Calculations on the Ga$_{4}$AlP$_{2}$As$_{3}$ (11$\bar{2}$0) surface [R3m] (7.9 Å film) with DFT (r2SCAN) yield an E$_{vac}$ − E$_{CBM}$ of 4.09 eV.
With r2SCAN+rVV10, we obtain for a neutral missing Mo atom (v$_\text{Mo}$) (site 1 of 4) in ordered MoSe$_{1.75}$Te$_{0.25}$ [P3m1] (48-atom cell, from the pure elements) (remark: doubtful: it includes the strain energy of another functional's geometry) a ΔE$_{f}$ of 3.87 eV.
Calculations on Sr3SnHfTiO9 [Amm2] with DFT (PBEsol) (remark: doubtful: the cell and its end members may not have kept one structure) yield a mixing energy relative to Sr$_{3}$SnTi$_{2}$O$_{9}$ and Sr$_{3}$SnHf$_{2}$O$_{9}$ in the Cmmm structure of 2.164 meV/atom.
With RPBE, we obtain for TiCo$_{2}$Mn [Fm$\bar{3}$m] a magnetic moment per atom of 1.21 μ_B/atom.
Calculations on the pyrite-type CdS$_{2}$ (001) surface [Pa$\bar{3}$] (6.3 Å film) with DFT (PBE) yield an E$_{vac}$ − E$_{CBM}$ of 3.92 eV.
With hybrid DFT (HSE06), we obtain for a Mo atom occupying a Nb lattice site (Mo$_\text{Nb}$) (site 1 of 2) in TaNb$_{2}$BiO$_{10}$ [Amm2] (1 in 4) a total spin magnetic moment of the cell of 1 Bohr magnetons and a largest on-site spin moment of 0.154 Bohr magnetons.
With SCAN, we obtain for a P atom occupying an O lattice site (P$_\text{O}$) (next to 1 Hf and 2 Zr) in HfZr$_{2}$TiO$_{8}$ [Cmmm] (1 in 16) a total spin magnetic moment of the cell of 1 Bohr magnetons and a largest on-site spin moment of 0.338 Bohr magnetons.
Calculations on a 2D sheet of TiZrPTe$_{2}$ [C2/m] (1 layer) with PBE+D3(BJ) yield an electron work function of 4.94 eV.